RPBE//rev-vdW-DF2 run on surface decomposition of CoCl2* to CoCl* + Cl* on the Si termination of CoSi2(111) finished: activation barrier from the adsorbed reactant = 0.31 eV, energy of the transition state relative to the gas-phase reactant = -2.06 eV
RPBE//rev-vdW-DF2 run on reaction RuO(tmm)* → Ru(tmm)* + O* on Ru(10-15), tmm: trimethylenemethane (remark: this method puts whole depositions too far uphill) finished: reaction energy (each species adsorbed separately) = -0.18 eV
PBE0-D3(BJ) on r²SCAN+rVV10 geometries run on Hf2Si2O5N2 (amorphous), reaction Si-N + HF → Si-F + H-N of one molecule with one Si-N bond, at one 1.68 Å bond picked as typical, with the attacked Si bonded to 3 O and 1 N, and the leaving N to 2 Si and 1 Hf at angles of 117° and 121° to the bond (remark: a learned potential made the glass) finished: computed gap of the cell at Γ (before the molecule comes) = 4.96 eV
HSE06 on r²SCAN geometries run on amorphous mixed oxide of indium, gallium and zinc in the atomic proportions 1:3:2, Ga atom (bonded to 3 O and 1 H; to 4 O without the defect; 1.74 Å from the defect) at an O vacancy holding two H (charge +2; as one H on metal and a hydroxyl; the missing O was bonded to 2 Ga and 1 Zn; nearest metals Ga at 1.9 Å, Ga at 2.0 Å, Zn at 2.9 Å, Ga at 3.3 Å and Ga at 3.3 Å) (remark: such values missed their lab check; a learned potential made the glass) finished: quadrupole coupling C_Q of ⁷¹Ga = 26.5 MHz
PBEsol on r²SCAN geometries run on hexagonal GaN (P63mc, #186), substitutional Sb solute on the N site at the (0001) growth fault (I1), defect charge of 0 (remark: not checked against measurements) finished: segregation energy (on the site nearest the fault plane, negative if bound) = -0.051 eV, segregation energy (on the lowest site near the fault, negative if bound) = -0.067 eV
HSE06 hybrid DFT run on Si, Cu_{i}, total spin moment of 0 μB in the +1 charge state and 1 μB in the 0 charge state (remark: depends on the cell's size; such energies were too low in their lab check) finished: vertical emission energy if radiative (electron capture at charge +1) = 0.09 eV, vertical photoionization energy (electron release from charge 0) = 0.11 eV, vertical emission energy if radiative (hole capture at charge 0) = 1.03 eV, vertical photoionization energy (hole release from charge +1) = 1.05 eV
rev-vdW-DF2 run on reaction Ru(Me-amd)(CO)* → Ru(Me-amd)* + CO* on Ru/Si-terminated CsCl-type RuSi(110), Me-amd: N,N'-dimethylacetamidinate finished: Ru-C distance in the transition state (breaking bond) = 2.42 Å, magnitude of the transition state's imaginary frequency (rigid slab) = 110 cm-1, net Bader charge on the adsorbate in the transition state = -1.17 e, zero-point correction to the forward barrier = -0.03 eV
a collision-limit estimate on ωB97M-V//PBE0-D3(BJ) run on the gas-phase reaction GaCl2(hfac) → GaCl2 + hfac, hfac: hexafluoroacetylacetonato (remark: not checked against measurements) finished: log10 of an upper bound on the high-pressure rate constant in s⁻¹ (200 °C) = -25.5, log10 of an upper bound on the high-pressure rate constant in s⁻¹ (300 °C) = -17.4, log10 of an upper bound on the high-pressure rate constant in s⁻¹ (400 °C) = -11.6
r²SCAN+rVV10//rev-vdW-DF2 run on surface decomposition of SiCl2N(CH3)2* to SiClN(CH3)2* + Cl* on the Si termination of TaSi2(10-12) (remark: the same calculation in rev-vdW-DF2 missed its lab check; the barrier may be far too high, as the path may not begin at the reactant's lowest pose) finished: activation barrier from the adsorbed reactant = 0.74 eV
DFT-LDA run on Al,Ta-codoped polar orthorhombic HfO2 (Pca2₁) with 3.12% Al and 3.12% Ta on the cation sites, zero stress, single Hf30AlTaO64 SQS, single domain, axis 1 ∥ long axis, axis 3 ∥ P (fluorite reference) (remark: not checked against measurements) finished: piezoelectric constant d33 = -2.5 pm/V, piezoelectric constant d31 = -2.3 pm/V, piezoelectric constant d32 = -1.8 pm/V, piezoelectric constant d15 = -2.4 pm/V, piezoelectric constant d24 = 7.7 pm/V, piezoelectric constant d33,f of a clamped film (along c) = -3.81 pm/V
PBE0-D3(BJ)//ωB97X-D3(BJ) run on the gas-phase dissociative ionization e⁻ + Al(NCO) → Al + NCO⁺ + 2 e⁻ (remark: not checked against measurements) finished: thermochemical threshold energy at 0 K = 16.91 eV
PBEsol ΔSCF on r²SCAN+rVV10 geometries run on clean Co(0001), C atom (in C3H9Si; bonded to 3 H and Si; one of 3 alike) of reacted SiHMe3 (split into C3H9Si (on Co) and H (on Co)), coverage 1.19 × 10¹⁴ cm⁻² (remark: not checked against measurements; other products may be lower) finished: core-level C 1s binding-energy shift (relative to C bonded to 3 H and Si in gaseous SiHMe3, after adding the adsorbate-free surface's work function) = -1.47 eV
RPBE//rev-vdW-DF2 run on chd adsorbed on Si-terminated tetragonal MoSi2(112), chd: 1,3-cyclohexadiene (remark: the same calculation in rev-vdW-DF2 missed its lab check on binding energies) finished: harmonic free energy of adsorption at 10 Pa (200 °C) = 0.57 eV, harmonic free energy of adsorption at 10 Pa (300 °C) = 0.86 eV, harmonic free energy of adsorption at 10 Pa (400 °C) = 1.14 eV
r²SCAN+rVV10 run on chlorinated monoclinic HfO2(-111), with 9.2 Cl per nm², reaction Hf(NMe3)* + 4 Cl* → Hf vacancy + HfCl4(NMe3)(g) at a top Hf atom (originally bonded to 4 O and 3 Cl), 1.31 nm² cell (remark: not checked against measurements; includes the strain of a crowded layer; may include a rearrangement of the surface) finished: desorption energy of the etch product = 1.83 eV
HSE06 hybrid DFT run on threefold-coordinated Si with back bonds to one Ge, one O and one Si near the interface of HfO2/SiO2 on Si-strained Si0.5Ge0.5(001), 0.7 Å into the Si0.5Ge0.5 from interface 1, the upper (001) face of Si0.5Ge0.5 against SiO2, total charge 0, reaction: Si• + HF → Si-F + H (remark: one path at one site in one model; the released atom ends up bonded, not free; an end point may not be fully relaxed; not checked against measurements) finished: forward barrier = 1.03 eV, reverse barrier = 1.66 eV, reaction energy (final less initial state) = -0.63 eV
LAK + Boltzmann transport with a constant relaxation time run on hexagonal Zr5Sn3 (P63/mcm, #193), structure optimized with r2SCAN (remark: the same calculation in r2SCAN missed its lab check on Hall coefficients for a constant mean free path; a component's sign depends on the scattering that is assumed) finished: ordinary weak-field Hall coefficient at 295 K (negative if electron-like) (field along a) = 1.43 ×10⁻¹⁰ m³/C, ordinary weak-field Hall coefficient at 295 K (negative if electron-like) (field along c) = 15.2 ×10⁻¹⁰ m³/C, ordinary weak-field Hall coefficient at 295 K (negative if electron-like) (averaged over directions) = 6.02 ×10⁻¹⁰ m³/C
HSE06-D3(BJ)//r²SCAN+rVV10 run on native oxide of molybdenum, modeled as amorphous MoO3 with 4.1 OH per nm², reaction O-H* + MoO2Cl2 → O-MoO2Cl* + HCl at a full inhibitor layer of aniline (bound by aniline + OH* → C6H6N* + H2O; 2.7 per nm²), less one molecule per cell,, 1.46 nm² of surface per supercell (remark: not checked against measurements; a structure isn't fully relaxed; from a constrained structure, not a true saddle; one patch of a glass that a learned potential made) finished: activation barrier (from the adsorbed state) = 1.12 eV
ωB97M-V/SMD//B3LYP-D4 run on the aqueous cleavage of the Si-H bond of SiF3-H by OH⁻, 3 further explicit waters, etchant at 1 mol/L, associative path (remark: this method missed its lab check) finished: Gibbs energy barrier at 25 °C (largest rise from the reactants or any minimum reached first) = 97.7 kJ/mol, log10 of the Eyring rate per bond in s⁻¹ (25 °C, 1 mol/L of etchant) = -4.3
ωB97M-V//r²SCAN+rVV10 run on hydroxylated monoclinic ZrO2(-111), with 4.5 bridging OH per nm², reaction [C4H10O3P]H* + HfCl4 → [C4H10O3P]HfCl3* + HCl at a full inhibitor layer of butylphosphonic acid (bound by BuPO3H2 + OH* → PC4H10O3* + H2O; 4.5 per nm²), less one molecule per cell,, 1.33 nm² cell (remark: not checked against measurements; a chelated product may be lower; the reference layer relaxed to a lower form) finished: reaction energy (from the separated reactants to the separated products) = -1.07 eV
r2SCAN meta-GGA run on S at the Rh(111)/bcc Ta(110) coincidence interface, A = 0.75 nm² per solute, coincidence lattice of 6:5 surface meshes, azimuthal rotation 19.5°, Ta strained by -0.4% and -2.4% (remark: not checked against measurements; an idealized interface, with no sites tried inside the Ta) finished: segregation energy from a substitutional site in bulk Rh (negative if bound) (most stable site) = -0.98 eV
DFT (PBEsol) run on rutile TiO2 with 2 Ti replaced by V and 2 O by N in a supercell of 8 formula units, most stable of the configurations considered, sp. gr. P1, a ≤ b (ideal rutile axes), single domain at 0 K, cell fixed at its stress-free shape and volume (remark: the same calculation in r2SCAN+rVV10 missed its lab check; the cell is polar, so this may be a frozen ferroelectric's response; undoped rutile TiO2 comes out much too soft) finished: lowest principal static permittivity = 67.3, middle principal static permittivity = 74.2, highest principal static permittivity = 85.6
r²SCAN+rVV10 run on a shorted capacitor of wurtzite Ga0.67Sc0.33N (0001) between Ti(0001) electrodes, 8 cation planes thick, ordered alloy with zigzag chains of the rarer cation, hcp Ti strained to fit the film, single domain, planes counted from the interface that the polarization points away from (remark: not checked against measurements; an electrode reconstructed; an interface reacted) finished: mean cation Bader charge in cation plane 7 = 1.17 e, mean cation Bader charge in cation plane 8 = 0.06 e
PBEsol on rescaled r²SCAN geometries (VASP) run on Ge (Fd-3m), Hf on Ge's site at the intrinsic stacking fault on (111), charge 0 (remark: not checked against measurements) finished: segregation energy (on the site nearest the fault plane, negative if bound) = -0.240 eV
r2SCAN meta-GGA run on Si substituting for Al at the Σ5 (210)[001] symmetric tilt grain boundary in L12 Al3Sc, solute coverage 0.89 atoms/nm² finished: shortest Si-Al distance = 2.53 Å, shortest Si-Sc distance = 2.82 Å, expansion normal to the boundary, relative to the clean one = -0.04 Å
CCSD(T)//ωB97X-D3(BJ) run on gas-phase ion-pair formation e⁻ + InMe(vinyl) → In(vinyl)⁺ + CH3⁻ + e⁻ (remark: not checked against measurements) finished: thermochemical threshold energy at 0 K = 8.52 eV
optB88-vdW//r²SCAN+rVV10 run on bare TiN(100), reaction [C5H4N]* + Hf(NMe2)4 → NMe2* + [C5H4N]Hf(NMe2)3* (Hf(NMe2)4 = tetrakis(dimethylamido)hafnium) at a full inhibitor layer of pyridine (bound by pyridine → C5H4N* + ½ H2; 4.5 per nm²), less one molecule per cell,, 1.78 nm² cell (remark: not checked against measurements; from a constrained structure, not a true saddle) finished: transition-state energy (relative to the separated reactants) = 2.51 eV
ωB97M-V//ωB97X-D3(BJ) run on gas-phase dissociative ionization e⁻ + ZnEt(OSiMe3) → Zn(OSiMe3)⁺ (rearranged) + C2H5 + 2 e⁻ (remark: not checked against measurements) finished: thermochemical threshold energy at 0 K = 9.03 eV
r²SCAN-D4/SMD//B3LYP-D4 run on aqueous cleavage of the Hf-O bond of Hf(OH)3-OZr(OH)3 (a cluster model of doped or mixed HfO2) by OH⁻, reactants plus 3 explicit H2O, etchant conc. 1 M, hydrolysis route (remark: this method missed its lab check; the change with temperature is unreliable; the metal has fewer neighbors than in many solids, so may react far more easily than its film; the metal may hold too few waters; ωB97M-V's barriers on metals are below measured ones; forms with a further bridge, which can be much lower, were left out) finished: log10 of the Eyring rate per bond in s⁻¹ (80 °C, 1 mol/L of etchant) = 6.1
HSE06 on r²SCAN geometries run on amorphous In-Ga-Zn oxide (In:Ga:Zn = 1:3:6), Zn atom (bonded to 4 O; 3.07 Å from the defect) at an O vacancy holding one H (charge -1; as H on metal; the missing O was bonded to 2 In, 1 Ga and 1 Zn; nearest metals In at 2.0 Å, Zn at 2.0 Å, Ga at 2.5 Å, In at 2.6 Å and Zn at 3.1 Å) (remark: such values missed their lab check; a learned potential made the glass; the structure isn't a minimum in HSE06; metals trap two of the electrons, and in HSE06 such forms are almost never as stable as charge +1; includes a lasting rearrangement of the glass) finished: quadrupole coupling C_Q of ⁶⁷Zn = -17.1 MHz
r²SCAN-D4/SMD//B3LYP-D4 run on aqueous cleavage of the Si-H bond of Si-H on the dimer of a nine-atom cage cut from Si(100) and capped with H (a cluster model of silicon) by OH⁻, with 3 extra explicit water molecules and 1 M etchant, via an associative route (remark: this method missed its lab check; in ωB97M-V/SMD it lies below a neighboring minimum, so is no barrier from that side) finished: Gibbs energy of the third transition state relative to the separated reactants (H transfer, 25 °C) = 43.6 kJ/mol
scalar-relativistic r²SCAN run on F + Zr system (two neutral atoms in free space), for the lowest state found, signed by the polarity of the zirconium end finished: dipole moment (0.15 Å apart) = -1.19 D, dipole moment (0.2 Å apart) = 0.09 D, dipole moment (0.25 Å apart) = 0.41 D, dipole moment (0.3 Å apart) = 2.69 D, dipole moment (0.35 Å apart) = 3.03 D, dipole moment (0.4 Å apart) = 3.20 D
optB88-vdW//rev-vdW-DF2 run on reaction Al(iPr-amd)(CH3)* → Al(CH3)* + iPr-amd* on Cu(111), iPr-amd: N,N'-diisopropylacetamidinate (remark: this method puts whole depositions too far uphill) finished: reaction energy (each species adsorbed separately) = 1.17 eV